First-principles data

r²SCAN predicts that a Ga atom (bonded to 4 O; 3.03 Å from the defect) at interstitial H (charge +1; as a hydroxyl; nearest metals Ga at 2.3 Å, In at 2.5 Å, Ga at 2.5 Å, Zn at 2.6 Å and Ga at 2.7 Å) in amorphous InGaZnO4 (cooled at 270 K/ps) (remark: not checked against measurements; a learned potential made the glass; without the cell's charged background, about 0.2 eV higher per unit of positive charge; with the core hole its sign may differ) has an initial-state Ga 1s binding-energy shift (relative to its element's mean in the defect-free film) of 0.75 eV and an initial-state Ga 1s binding-energy shift (relative to the same atom without the defect) of 0.14 eV.